cubic ZrPd3 (Pm-3m, no. 221) / DFT-HSE06 / N(E) within ~0.2 eV of E_F: 0.341 states/eV per atom / mean carrier speed at the Fermi energy: 2.949 10⁵ m/s
CoB (Pnma), +3% biaxial strain in the (010) plane, other dimensions held / MACE-MPA-0 (machine-learned potential) / E_strained − E_unstrained: 24.06 meV per atom / average in-plane stress (σ_xx + σ_yy)/2 (tensile > 0): 15.38 GPa
monoclinic TaNb3As2P2 (Cm, no. 8), -2.4% equibiaxial strain in (001) / DFT-PBEsol (remark: without LO-TO splitting) / top zone-centre optical mode: 414 1/cm
orthorhombic Ir2NiAgAl4 (Cmmm, no. 65) / HISS / N(E) within ~0.2 eV of E_F: 0.151 states/eV per atom
monoclinic Cs2RbIr3S6 (Cm, no. 8) / DFT-HSE06 / volume: 21.9 A^3/atom
tetragonal CuHf2Sb3 (P-4m2, no. 115) / DFT (LDA) / N(E) within ~0.2 eV of E_F: 0.554 states/eV per atom
monoclinic Pb4Se3S5 (Cm, no. 8) / rSCAN (remark: doubtful: it includes the strain energy of another functional's geometry) / formation energy from the elements: -0.08 eV atom⁻¹
tetragonal SrRh2B2N (I4/mmm, no. 139) / optB88-vdW / incompressibility: 175 GPa
Pb8S3SeTe4 (R-3m) / PET-OMat-S (machine-learned potential) / volume: 31.5 A^3/atom
AuCu4In (F-43m) / SevenNet-0 (machine-learned potential) / incompressibility: 122 GPa
orthorhombic Hf4C3N (Cmmm, no. 65) / DFT-PBEsol (remark: without LO-TO splitting) / top zone-centre optical mode: 700 1/cm
SrMgZn2Ga (Imm2) / DFT-HSE06 (remark: doubtful: it includes the strain energy of another functional's geometry) / formation energy from the elements: -0.25 eV atom⁻¹
cubic La2InAl (Fm-3m, no. 225) / SevenNet-0 (machine-learned potential) / formation energy from the elements: -0.44 eV atom⁻¹
rhombohedral Ba2BiNbO6 (R-3, no. 148) / DFT-PBEsol (remark: doubtful: two programs disagree under PBEsol) / low-frequency dielectric constant: 183.1
wurtzite CdSe (P63mc), -1.5% uniaxial strain along [11-20] / PET-MAD-S 1.6 (machine-learned potential) / E_strained − E_unstrained: 0.983 meV per atom / uniaxial stress σ (positive in tension): -0.684 GPa
orthorhombic TaNb3AsBi3 (Pmm2, no. 25), uniaxial ε_[010] = +2.4%, ε_⊥ = 0 / optPBE-vdW / N(E) within ~0.2 eV of E_F: 0.331 states/eV per atom / E_strained − E_unstrained: 6.333 meV per atom / uniaxial stress σ (positive in tension): 3.837 GPa
cubic LiHfPdGa (F-43m, no. 216) / DFT-HSE06 / calculated band gap: 1.12 eV
orthorhombic Ba3CaSe4 (Cmmm, no. 65) / DFT-PBEsol / low-frequency dielectric constant: 15.1
tetragonal K2HgSnTe4 (I-42m, no. 121) / DFT (LDA) / min. optical phonon freq. at Γ (imag. as negative): 22.73 1/cm
monoclinic Ca2Pd2Zn (C2/m, no. 12) / DFT-PBEsol / volume: 20.7 A^3/atom
tetragonal W2MoPt (P4/mmm, no. 123) / DFT-r2SCAN / N(E) within ~0.2 eV of E_F: 0.720 states/eV per atom / mean carrier speed at the Fermi energy: 6.442 10⁵ m/s / arithmetic mean of the Voigt and Reuss shear moduli: 122.5 GPa / Young's modulus E in the Hill approximation: 324.3 GPa / elastic stiffness coefficient c11: 390.2 GPa / elastic stiffness coefficient c12: 267.2 GPa
SrTaIr (P4/nmm) / DFT-PBEsol / min. optical phonon freq. at Γ (imag. as negative): 78.50 1/cm / phonon resistivity ρ_ph perpendicular to c at T = 300 K: 12.38 μΩ cm / phonon contribution to the c-axis resistivity at 300 K: 122.6 μΩ cm / electron-phonon coupling constant λ: 0.233 / electronic mean free path at T = 300 K: 9.328 nm
Mg4LiAg2 (R-3m) / r2SCAN+SOC / formation energy from the elements: -0.13 eV atom⁻¹
orthorhombic TiFe2Co2Au (Imm2, no. 44), under biaxial strain of +2% in the (001) plane, other dimensions fixed / MVS (remark: doubtful) / N(E) within ~0.2 eV of E_F: 0.661 states/eV per atom / spin polarization near the Fermi level: -33.83 % / largest on-site spin moment: 2.853 Bohr magnetons